[DFT-PBEsol] In1 N4 Sc1 Y2 (C2/m), -2.4% uniaxial strain along [001]: energy difference ΔE with respect to the unstrained lattice = 6.538 meV per atom, axial stress under uniaxial loading (tensile positive) = -6.694 GPa
[DFT-PBE] Be1 O2 Zn1 (Pmn2_1), -3% biaxial strain in the (001) plane (remark: doubtful): energy difference ΔE with respect to the unstrained lattice = 18.51 meV per atom
[SevenNet-l3i5 (machine-learned potential)] Cs2 S2 Zn1 (Ibam), +1.5% biaxial strain in the (001) plane: energy difference ΔE with respect to the unstrained lattice = 1.361 meV per atom, half-trace of the in-plane stress tensor (compression negative) = 0.422 GPa
[PET-OMat-S (machine-learned potential)] Bi2 Fe1 O6 Ru1 (R3), -1.5% biaxial strain in the (0001) plane: energy difference ΔE with respect to the unstrained lattice = 4.046 meV per atom, half-trace of the in-plane stress tensor (compression negative) = -3.242 GPa
[PET-OMat-S (machine-learned potential)] S1 Se1 Zn2 (P-4m2), +2.25% biaxial strain in the (001) plane, other dimensions held: energy difference ΔE with respect to the unstrained lattice = 9.029 meV per atom, half-trace of the in-plane stress tensor (compression negative) = 2.801 GPa
[rigid-ion Morse (force field)] Mg1 O2 Zn1 (P3m1), +2.4% uniaxial strain along [0001]: energy difference ΔE with respect to the unstrained lattice = 1.738 meV per atom, axial stress under uniaxial loading (tensile positive) = 2.127 GPa
[PET-OMat-S (machine-learned potential)] TiNbGe2 (Cmmm), +2.4% shear strain between [010] and [001]: energy difference ΔE with respect to the unstrained lattice = 0.653 meV per atom, shear stress = 0.467 GPa
[r2SCAN+rVV10] K2 Nb1 O6 Ta1 (P4/mmm), +3.6% shear strain between [100] and [001]: energy difference ΔE with respect to the unstrained lattice = 5.283 meV per atom, shear stress = 3.666 GPa
[DFT-PBE] wurtzite CdSe (P63mc), +3% uniaxial strain along [0001], other dimensions held: energy difference ΔE with respect to the unstrained lattice = 6.244 meV per atom, axial stress under uniaxial loading (tensile positive) = 2.165 GPa
[DFT-PBEsol] Ge1 Si3 (R3m), -2% biaxial strain in the (0001) plane (remark: doubtful): energy difference ΔE with respect to the unstrained lattice = 11.12 meV per atom
[PET-OMAD-S (machine-learned potential)] Al3PAs2 (Imm2), +1% uniaxial strain along [010]: energy difference ΔE with respect to the unstrained lattice = 0.680 meV per atom, axial stress under uniaxial loading (tensile positive) = 0.986 GPa
[SevenNet-0 (machine-learned potential)] Ni1 Pd1 Si2 (Pmn2_1), -4.5% uniaxial strain along [010] (remark: doubtful: it relaxed to a cell whose proportions differ from the given one's by over 8%): energy difference ΔE with respect to the unstrained lattice = 7.929 meV per atom, axial stress under uniaxial loading (tensile positive) = -4.054 GPa
[MACE-MPA-0 (machine-learned potential)] K1 La1 O6 Ru2 (I-42m), +1.5% biaxial strain in the (001) plane: energy difference ΔE with respect to the unstrained lattice = 3.093 meV per atom, half-trace of the in-plane stress tensor (compression negative) = 2.660 GPa
[MACE-MPA-0+D3(BJ) (machine-learned potential)] Rb2GeS3 (C2/m), +1% biaxial strain in the (100) plane, other dimensions held: energy difference ΔE with respect to the unstrained lattice = 0.794 meV per atom, half-trace of the in-plane stress tensor (compression negative) = 0.404 GPa
[DFT-PBEsol] NbTi3O8 (C2/m), -1% biaxial strain in the (001) plane: energy difference ΔE with respect to the unstrained lattice = 2.040 meV per atom, half-trace of the in-plane stress tensor (compression negative) = -2.917 GPa
[rigid-ion Morse (force field)] TiSi2O6 (C2), -3.6% uniaxial strain along [010], other dimensions held: energy difference ΔE with respect to the unstrained lattice = 3.821 meV per atom, axial stress under uniaxial loading (tensile positive) = -2.394 GPa
[PET-OMat-S (machine-learned potential)] LiGeTaO5 (C2/c), +2.4% uniaxial strain along [010], other dimensions held: energy difference ΔE with respect to the unstrained lattice = 3.848 meV per atom, axial stress under uniaxial loading (tensile positive) = 3.898 GPa
[DFT-PBEsol] 8H-silicon carbide, +2% biaxial strain in the (0001) plane, other dimensions held: energy difference ΔE with respect to the unstrained lattice = 14.87 meV per atom, half-trace of the in-plane stress tensor (compression negative) = 11.10 GPa
[PET-OMat-S (machine-learned potential)] sphalerite (zinc sulphide), -2.4% biaxial strain in the (001) plane: energy difference ΔE with respect to the unstrained lattice = 6.833 meV per atom, half-trace of the in-plane stress tensor (compression negative) = -2.315 GPa
[PET-OMAD-S+D3(BJ) (machine-learned potential)] Al1 Ga3 In1 Sb5 (R3m), -1% biaxial strain in the (0001) plane: energy difference ΔE with respect to the unstrained lattice = 1.925 meV per atom, half-trace of the in-plane stress tensor (compression negative) = -1.078 GPa
[PET-OMat-S (machine-learned potential)] N6 Nb5 (P6_3/mcm), +1.5% biaxial strain in the (11-20) plane: energy difference ΔE with respect to the unstrained lattice = 7.888 meV per atom, half-trace of the in-plane stress tensor (compression negative) = 7.272 GPa
[DFT-PBE] Fe2PtPdNi8 (Pm), -4.5% uniaxial strain along [001], other dimensions held (remark: doubtful): energy difference ΔE with respect to the unstrained lattice = 25.59 meV per atom
[PET-MAD-S 1.6 (machine-learned potential)] C1 Nb1 Ta1 (P3m1), +1.5% biaxial strain in the (0001) plane, other dimensions held: energy difference ΔE with respect to the unstrained lattice = 10.22 meV per atom, half-trace of the in-plane stress tensor (compression negative) = 7.562 GPa
[Vashishta (force field)] SiO2 (Fd-3m), -2.4% uniaxial strain along [111]: energy difference ΔE with respect to the unstrained lattice = 1.993 meV per atom, axial stress under uniaxial loading (tensile positive) = -1.495 GPa
[GFN1-xTB (tight binding)] Ga3PAs2 (Imm2), -0.75% uniaxial strain along [001]: energy difference ΔE with respect to the unstrained lattice = 0.247 meV per atom, axial stress under uniaxial loading (tensile positive) = -0.449 GPa
[MACE-MPA-0 (machine-learned potential)] Co6 Ge6 Ti1 (P6/mmm), +2% biaxial strain in the (11-20) plane, other dimensions held: energy difference ΔE with respect to the unstrained lattice = 13.76 meV per atom, half-trace of the in-plane stress tensor (compression negative) = 7.941 GPa
[GFN1-xTB (tight binding)] As1 Ga1 In1 P1 (R3m), +1% biaxial strain in the (0001) plane, other dimensions held: energy difference ΔE with respect to the unstrained lattice = 2.119 meV per atom, half-trace of the in-plane stress tensor (compression negative) = 1.367 GPa
[MACE-MPA-0 (machine-learned potential)] Se1 Te1 Ti1, 2D sheet, -1% uniaxial strain along a shortest lattice vector: energy difference ΔE with respect to the unstrained lattice = 0.607 meV per atom, uniaxial stress as force per unit width (positive for tension) = -0.495 N/m
[GFN1-xTB (tight binding)] CuPt-ordered InAlP2 (R3m), -2.4% biaxial strain in the (0001) plane: energy difference ΔE with respect to the unstrained lattice = 11.94 meV per atom, half-trace of the in-plane stress tensor (compression negative) = -3.447 GPa
[DFT-PBEsol] Hf1 O8 Zr3 (Amm2), -0.5% biaxial strain in the (010) plane: energy difference ΔE with respect to the unstrained lattice = 0.672 meV per atom, half-trace of the in-plane stress tensor (compression negative) = -1.582 GPa
[DFT-PBE] HfZrNb2O8 (P-4m2), -1.5% biaxial strain in the (001) plane: energy difference ΔE with respect to the unstrained lattice = 9.300 meV per atom, half-trace of the in-plane stress tensor (compression negative) = -8.737 GPa
[MACE-MPA-0 (machine-learned potential)] C2 In2 Mn3 Ru3 (P4mm), +2.4% shear strain between [001] and [110]: energy difference ΔE with respect to the unstrained lattice = 1.775 meV per atom, shear stress = 1.782 GPa